Relaxed structures from a DFT study of CH2CCHC(CH2)O adsorbed on Al-terminated NiAl(100)

They can include metastable forms and reference structures, such as a clean host or a free molecule. Learned potentials proposed many of the starting structures, and made any amorphous part.

A slab (Al48C5H5Ni36O), relaxed in rev-vdW-DF2 with the first 48 atoms held:
95
Lattice="10.3862 0 0 -3.9947 9.5872 0 0 0 25" pbc="T T F"
Al 1.997 0.4 6
Al 5.992 1.198 6
Al -0.399 1.997 6
Al 3.595 2.796 6
Al 7.59 3.595 6
Al 1.198 4.394 6
Al 5.193 5.193 6
Al -1.198 5.992 6
Al 2.796 6.791 6
Al 6.791 7.59 6
Al 0.399 8.389 6
Al 4.394 9.188 6
Ni 0 0 7.44
Ni 3.995 0.799 7.44
Ni 7.989 1.598 7.44
Ni 1.598 2.397 7.44
Ni 5.593 3.196 7.44
Ni -0.799 3.995 7.44
Ni 3.196 4.794 7.44
Ni 7.19 5.593 7.44
Ni 0.799 6.392 7.44
Ni 4.794 7.19 7.44
Ni -1.598 7.989 7.44
Ni 2.397 8.788 7.44
Al 1.997 0.4 8.881
Al 5.992 1.198 8.881
Al -0.399 1.997 8.881
Al 3.595 2.796 8.881
Al 7.59 3.595 8.881
Al 1.198 4.394 8.881
Al 5.193 5.193 8.881
Al -1.198 5.992 8.881
Al 2.796 6.791 8.881
Al 6.791 7.59 8.881
Al 0.399 8.389 8.881
Al 4.394 9.188 8.881
Ni 0 0 10.321
Ni 3.995 0.799 10.321
Ni 7.989 1.598 10.321
Ni 1.598 2.397 10.321
Ni 5.593 3.196 10.321
Ni -0.799 3.995 10.321
Ni 3.196 4.794 10.321
Ni 7.19 5.593 10.321
Ni 0.799 6.392 10.321
Ni 4.794 7.19 10.321
Ni -1.598 7.989 10.321
Ni 2.397 8.788 10.321
Al 6.003 1.207 11.748
Al 7.582 3.589 11.75
Al -1.192 5.997 11.746
Al 0.374 8.379 11.749
Al 1.985 0.389 11.781
Al -0.385 1.976 11.765
Al 3.577 2.804 11.762
Al 1.23 4.4 11.76
Al 5.186 5.205 11.755
Al 2.806 6.781 11.78
Al 6.784 7.624 11.784
Al 4.403 9.175 11.778
Ni -0.789 3.98 13.129
Ni 4.008 0.798 13.154
Ni 8.042 1.589 13.229
Ni 5.559 3.217 13.234
Ni 7.186 5.62 13.167
Ni 2.341 8.784 13.15
Ni 1.575 2.383 13.278
Ni 3.261 4.805 13.301
Ni 0.785 6.417 13.266
Ni 4.84 7.178 13.326
Ni -1.61 7.924 13.299
Ni -0.011 0.046 13.372
Al 1.237 4.425 14.54
Al 2.063 0.4 14.603
Al 5.984 1.179 14.566
Al 3.598 2.754 14.603
Al 7.513 3.518 14.56
Al -1.22 5.867 14.613
Al 2.785 6.834 14.613
Al 0.383 8.414 14.61
Al 4.304 9.193 14.594
Al -0.391 2.099 14.729
Al 5.24 5.189 14.655
Al 6.818 7.659 14.704
C 8.481 3.791 16.284
O 6.077 5.104 16.291
C 7.13 5.829 16.632
C -0.967 2.793 16.688
C -1.946 5.173 16.674
C 6.949 7.235 16.794
H 8.941 1.82 16.898
H 5.972 7.53 17.192
H -2.59 7.788 17.213
H -0.192 3.039 17.43
H -1.238 5.595 17.404

A slab (Al48C5H5Ni36O), relaxed in rev-vdW-DF2 with the first 48 atoms held:
95
Lattice="10.3862 0 0 -3.9947 9.5872 0 0 0 25" pbc="T T F"
Al 1.997 0.4 6
Al 5.992 1.198 6
Al -0.399 1.997 6
Al 3.595 2.796 6
Al 7.59 3.595 6
Al 1.198 4.394 6
Al 5.193 5.193 6
Al -1.198 5.992 6
Al 2.796 6.791 6
Al 6.791 7.59 6
Al 0.399 8.389 6
Al 4.394 9.188 6
Ni 0 0 7.44
Ni 3.995 0.799 7.44
Ni 7.989 1.598 7.44
Ni 1.598 2.397 7.44
Ni 5.593 3.196 7.44
Ni -0.799 3.995 7.44
Ni 3.196 4.794 7.44
Ni 7.19 5.593 7.44
Ni 0.799 6.392 7.44
Ni 4.794 7.19 7.44
Ni -1.598 7.989 7.44
Ni 2.397 8.788 7.44
Al 1.997 0.4 8.881
Al 5.992 1.198 8.881
Al -0.399 1.997 8.881
Al 3.595 2.796 8.881
Al 7.59 3.595 8.881
Al 1.198 4.394 8.881
Al 5.193 5.193 8.881
Al -1.198 5.992 8.881
Al 2.796 6.791 8.881
Al 6.791 7.59 8.881
Al 0.399 8.389 8.881
Al 4.394 9.188 8.881
Ni 0 0 10.321
Ni 3.995 0.799 10.321
Ni 7.989 1.598 10.321
Ni 1.598 2.397 10.321
Ni 5.593 3.196 10.321
Ni -0.799 3.995 10.321
Ni 3.196 4.794 10.321
Ni 7.19 5.593 10.321
Ni 0.799 6.392 10.321
Ni 4.794 7.19 10.321
Ni -1.598 7.989 10.321
Ni 2.397 8.788 10.321
Al 2.006 0.41 11.739
Al -0.418 1.983 11.736
Al -1.188 5.972 11.728
Al 5.988 1.179 11.807
Al 3.585 2.767 11.76
Al 7.571 3.594 11.767
Al 1.2 4.412 11.759
Al 5.203 5.215 11.761
Al 2.821 6.818 11.792
Al 6.788 7.59 11.761
Al 0.444 8.405 11.78
Al 4.354 9.175 11.788
Ni 3.22 4.773 13.148
Ni -1.563 7.973 13.089
Ni 10.366 0.014 13.156
Ni 1.541 2.406 13.249
Ni 5.545 3.219 13.179
Ni -0.803 3.922 13.166
Ni 3.977 0.739 13.344
Ni 7.988 1.566 13.311
Ni 7.181 5.647 13.292
Ni 0.835 6.462 13.261
Ni 4.89 7.226 13.329
Ni 2.376 8.782 13.464
Al 1.925 0.41 14.535
Al -1.149 5.881 14.458
Al 3.563 2.802 14.593
Al 7.531 3.612 14.571
Al 1.231 4.431 14.58
Al 5.169 5.184 14.619
Al 2.853 6.721 14.623
Al 5.964 1.27 14.653
Al -0.419 2.081 14.655
Al 4.448 9.175 14.679
Al 6.942 7.599 14.759
Al 0.294 8.348 14.782
C -2.221 8.384 16.226
O 5.44 9.077 16.247
C -0.819 8.005 16.54
C -0.084 0.424 16.633
C 1.311 0.056 16.699
C -0.517 1.775 16.768
H -0.705 6.927 16.763
H 8.827 1.921 17.068
H 0.193 2.456 17.248
H 1.951 0.704 17.315
H -0.402 8.566 17.394

A slab (Al48C5H5Ni36O), relaxed in rev-vdW-DF2 with the first 48 atoms held:
95
Lattice="10.3862 0 0 -3.9947 9.5872 0 0 0 25" pbc="T T F"
Al 1.997 0.4 6
Al 5.992 1.198 6
Al -0.399 1.997 6
Al 3.595 2.796 6
Al 7.59 3.595 6
Al 1.198 4.394 6
Al 5.193 5.193 6
Al -1.198 5.992 6
Al 2.796 6.791 6
Al 6.791 7.59 6
Al 0.399 8.389 6
Al 4.394 9.188 6
Ni 0 0 7.44
Ni 3.995 0.799 7.44
Ni 7.989 1.598 7.44
Ni 1.598 2.397 7.44
Ni 5.593 3.196 7.44
Ni -0.799 3.995 7.44
Ni 3.196 4.794 7.44
Ni 7.19 5.593 7.44
Ni 0.799 6.392 7.44
Ni 4.794 7.19 7.44
Ni -1.598 7.989 7.44
Ni 2.397 8.788 7.44
Al 1.997 0.4 8.881
Al 5.992 1.198 8.881
Al -0.399 1.997 8.881
Al 3.595 2.796 8.881
Al 7.59 3.595 8.881
Al 1.198 4.394 8.881
Al 5.193 5.193 8.881
Al -1.198 5.992 8.881
Al 2.796 6.791 8.881
Al 6.791 7.59 8.881
Al 0.399 8.389 8.881
Al 4.394 9.188 8.881
Ni 0 0 10.321
Ni 3.995 0.799 10.321
Ni 7.989 1.598 10.321
Ni 1.598 2.397 10.321
Ni 5.593 3.196 10.321
Ni -0.799 3.995 10.321
Ni 3.196 4.794 10.321
Ni 7.19 5.593 10.321
Ni 0.799 6.392 10.321
Ni 4.794 7.19 10.321
Ni -1.598 7.989 10.321
Ni 2.397 8.788 10.321
Al 2.002 0.389 11.741
Al -0.431 2.014 11.714
Al 5.207 5.164 11.75
Al 6.814 7.578 11.731
Al 5.964 1.182 11.798
Al 3.595 2.798 11.77
Al 7.596 3.564 11.784
Al 1.233 4.412 11.77
Al -1.184 6.043 11.777
Al 2.789 6.802 11.755
Al 0.406 8.397 11.808
Al 4.369 9.187 11.76
Ni 10.367 0.006 13.08
Ni 4.825 7.164 13.14
Ni 1.562 2.337 13.186
Ni -0.745 4.104 13.155
Ni 3.874 0.808 13.289
Ni 5.589 3.157 13.272
Ni 3.254 4.857 13.261
Ni 7.196 5.567 13.253
Ni 0.866 6.416 13.328
Ni -1.625 8.066 13.339
Ni 2.457 8.769 13.326
Ni 7.918 1.481 13.351
Al -0.446 2.095 14.424
Al 6.754 7.553 14.534
Al 3.525 2.812 14.585
Al 7.647 3.576 14.579
Al 1.244 4.359 14.61
Al 5.245 5.111 14.648
Al -1.182 6.013 14.623
Al 2.875 6.81 14.639
Al 0.396 8.416 14.641
Al 1.846 0.419 14.742
Al 5.898 1.172 14.67
Al 4.515 9.199 14.789
O 3.76 7.356 16.19
C 5.986 9.008 16.227
C 0.722 0.334 16.525
C 4.904 6.803 16.61
H 0.396 1.371 16.738
C 6.056 7.668 16.695
C 4.99 5.391 16.758
H 4.067 4.874 17.038
H 5.888 5.02 17.262
H 6.89 7.313 17.316
H 1.345 0.001 17.373

A slab (Al48C5H5Ni36O), relaxed in rev-vdW-DF2 with the first 48 atoms held:
95
Lattice="10.3862 0 0 -3.9947 9.5872 0 0 0 25" pbc="T T F"
Al 1.997 0.4 6
Al 5.992 1.198 6
Al -0.399 1.997 6
Al 3.595 2.796 6
Al 7.59 3.595 6
Al 1.198 4.394 6
Al 5.193 5.193 6
Al -1.198 5.992 6
Al 2.796 6.791 6
Al 6.791 7.59 6
Al 0.399 8.389 6
Al 4.394 9.188 6
Ni 0 0 7.44
Ni 3.995 0.799 7.44
Ni 7.989 1.598 7.44
Ni 1.598 2.397 7.44
Ni 5.593 3.196 7.44
Ni -0.799 3.995 7.44
Ni 3.196 4.794 7.44
Ni 7.19 5.593 7.44
Ni 0.799 6.392 7.44
Ni 4.794 7.19 7.44
Ni -1.598 7.989 7.44
Ni 2.397 8.788 7.44
Al 1.997 0.4 8.881
Al 5.992 1.198 8.881
Al -0.399 1.997 8.881
Al 3.595 2.796 8.881
Al 7.59 3.595 8.881
Al 1.198 4.394 8.881
Al 5.193 5.193 8.881
Al -1.198 5.992 8.881
Al 2.796 6.791 8.881
Al 6.791 7.59 8.881
Al 0.399 8.389 8.881
Al 4.394 9.188 8.881
Ni 0 0 10.321
Ni 3.995 0.799 10.321
Ni 7.989 1.598 10.321
Ni 1.598 2.397 10.321
Ni 5.593 3.196 10.321
Ni -0.799 3.995 10.321
Ni 3.196 4.794 10.321
Ni 7.19 5.593 10.321
Ni 0.799 6.392 10.321
Ni 4.794 7.19 10.321
Ni -1.598 7.989 10.321
Ni 2.397 8.788 10.321
Al 5.972 1.19 11.747
Al 7.593 3.608 11.746
Al -1.208 5.982 11.717
Al 0.426 8.396 11.737
Al 1.994 0.449 11.793
Al -0.376 1.996 11.792
Al 3.565 2.781 11.798
Al 1.206 4.354 11.787
Al 5.146 5.189 11.772
Al 2.819 6.78 11.751
Al 6.797 7.611 11.764
Al 4.416 9.192 11.765
Ni 7.961 1.615 13.125
Ni -1.554 8.033 13.121
Ni 5.582 3.176 13.165
Ni 7.115 5.605 13.198
Ni 0.8 6.358 13.153
Ni 4.853 7.234 13.248
Ni 2.437 8.792 13.242
Ni 0.056 0.004 13.323
Ni 3.997 0.755 13.32
Ni -0.765 3.992 13.277
Ni 3.118 4.731 13.342
Ni 1.563 2.428 13.472
Al -1.273 6.019 14.425
Al 2.856 6.802 14.506
Al 6.028 1.219 14.588
Al -0.507 1.993 14.644
Al 7.561 3.598 14.557
Al 5.181 5.16 14.608
Al 0.475 8.331 14.582
Al 4.394 9.246 14.622
Al 2.051 0.344 14.729
Al 3.651 2.767 14.654
Al 6.775 7.553 14.691
Al 1.119 4.506 14.835
C -2.316 7.758 16.249
O 0.668 7.655 16.293
C -1.44 6.595 16.49
C -0.018 6.562 16.613
C -2.045 9.086 16.697
C 0.731 5.313 16.804
H -1.972 5.691 16.819
H 1.05 0.088 16.942
H 1.712 5.491 17.265
H 0.168 4.552 17.361
H -1.194 9.28 17.361

A slab (Al48C5H5Ni36O), relaxed in rev-vdW-DF2 with the first 48 atoms held:
95
Lattice="10.3862 0 0 -3.9947 9.5872 0 0 0 25" pbc="T T F"
Al 1.997 0.4 6
Al 5.992 1.198 6
Al -0.399 1.997 6
Al 3.595 2.796 6
Al 7.59 3.595 6
Al 1.198 4.394 6
Al 5.193 5.193 6
Al -1.198 5.992 6
Al 2.796 6.791 6
Al 6.791 7.59 6
Al 0.399 8.389 6
Al 4.394 9.188 6
Ni 0 0 7.44
Ni 3.995 0.799 7.44
Ni 7.989 1.598 7.44
Ni 1.598 2.397 7.44
Ni 5.593 3.196 7.44
Ni -0.799 3.995 7.44
Ni 3.196 4.794 7.44
Ni 7.19 5.593 7.44
Ni 0.799 6.392 7.44
Ni 4.794 7.19 7.44
Ni -1.598 7.989 7.44
Ni 2.397 8.788 7.44
Al 1.997 0.4 8.881
Al 5.992 1.198 8.881
Al -0.399 1.997 8.881
Al 3.595 2.796 8.881
Al 7.59 3.595 8.881
Al 1.198 4.394 8.881
Al 5.193 5.193 8.881
Al -1.198 5.992 8.881
Al 2.796 6.791 8.881
Al 6.791 7.59 8.881
Al 0.399 8.389 8.881
Al 4.394 9.188 8.881
Ni 0 0 10.321
Ni 3.995 0.799 10.321
Ni 7.989 1.598 10.321
Ni 1.598 2.397 10.321
Ni 5.593 3.196 10.321
Ni -0.799 3.995 10.321
Ni 3.196 4.794 10.321
Ni 7.19 5.593 10.321
Ni 0.799 6.392 10.321
Ni 4.794 7.19 10.321
Ni -1.598 7.989 10.321
Ni 2.397 8.788 10.321
Al 2.014 0.404 11.748
Al 3.591 2.792 11.743
Al 5.19 5.2 11.75
Al 6.768 7.582 11.748
Al 6.011 1.173 11.767
Al -0.42 2 11.759
Al 7.62 3.602 11.757
Al 1.19 4.407 11.757
Al -1.191 5.983 11.775
Al 2.785 6.831 11.786
Al 0.418 8.372 11.787
Al 4.378 9.179 11.786
Ni 5.611 3.183 13.122
Ni 0.018 0.002 13.154
Ni 4.061 0.783 13.228
Ni 1.566 2.408 13.217
Ni 3.168 4.828 13.171
Ni -1.641 7.977 13.153
Ni 7.965 1.594 13.284
Ni -0.745 4 13.264
Ni 7.165 5.615 13.264
Ni 0.836 6.366 13.341
Ni 4.777 7.141 13.292
Ni 2.396 8.851 13.423
Al 3.531 2.731 14.518
Al 7.635 3.63 14.549
Al 2 0.382 14.563
Al -0.39 1.966 14.603
Al 5.163 5.074 14.611
Al -1.218 6.02 14.603
Al 6.778 7.617 14.598
Al 0.313 8.388 14.608
Al 4.475 9.202 14.611
Al 1.237 4.353 14.68
Al 2.821 6.862 14.697
Al 5.99 1.33 14.754
C 4.429 3.031 16.281
O 3.066 6.43 16.47
C 4.429 4.442 16.589
C 3.111 5.121 16.632
C 5.352 2.035 16.718
C 1.866 4.427 16.737
H 4.882 1.054 16.903
H 1.903 3.409 17.136
H 1.063 5.054 17.146
H 5.145 4.877 17.312
H 6.112 2.283 17.473
